{"formula": "ScAlN2", "sg": "R3m", "case": "+1.5% biaxial strain in the (10-10) plane, other dimensions held", "xc": "DFT-PBEsol", "energy difference ΔE with respect to the unstrained lattice [meV atom⁻¹]": 6.458, "mean in-plane stress (negative in compression) [GPa]": 5.675}
{"formula": "ordered GaP₀.₂₅As₀.₇₅", "sg": "Amm2", "case": "-3% biaxial strain in the (001) plane", "xc": "GFN1-xTB (tight binding)", "remark": "without LO-TO splitting", "top zone-centre optical mode [cm-1]": 308}
{"formula": "Cu₂PF", "sg": "P-4m2", "xc": "DFT-PBE", "electronic DOS in a window of about ±0.2 eV centered on the Fermi energy [states/eV per atom]": 0.282, "average Fermi velocity [10⁵ m/s]": 5.840}
{"formula": "MnPtNi₆", "sg": "Fm-3m", "xc": "PET-OMat-S (machine-learned potential)", "remark": "without LO-TO splitting", "top zone-centre optical mode [cm-1]": 282}
{"formula": "AlIn2GaO6", "sg": "R3", "xc": "SevenNet-l3i5 (machine-learned potential)", "formation energy per atom [eV/atom]": -1.9}
{"formula": "ZrSiC₂", "sg": "P6₃mc", "xc": "DFT-r2SCAN", "electron effective mass [mₑ]": 0.25}
{"formula": "Rb₂ScAgBr₆", "sg": "Fm-3m", "case": "+1.5% biaxial strain in the (111) plane", "xc": "DFT-PBE", "remark": "doubtful", "orientationally averaged effective hole mass (harmonic average) [mₑ]": 0.699}
{"formula": "WReS₆", "sg": "P4/mmm", "xc": "DFT-r2SCAN", "electronic DOS in a window of about ±0.2 eV centered on the Fermi energy [states/eV per atom]": 0.756}
{"formula": "CsCl", "sg": "Pm-3m", "case": "-4.5% biaxial strain in the (110) plane", "xc": "DFT-PBE", "lowest ω_opt(Γ) (< 0 if imaginary) [cm-1]": 63.49, "average ε∞": 2.848, "experimental value": "unstrained CsCl (Pm-3m): electronic permittivity 2.6 (square of refractive index)"}
{"formula": "Li2VF5", "sg": "C2/c", "xc": "PBE+U", "maximum local spin moment [μB]": 1.900}
{"formula": "HgSe₂", "sg": "Pa-3", "xc": "DFT-PBE", "V/N [Å^3/atom]": 27}
{"formula": "NbMn₂Al", "sg": "Fm-3m", "xc": "DFT (LDA)", "net magnetization [μB/atom]": 0.5}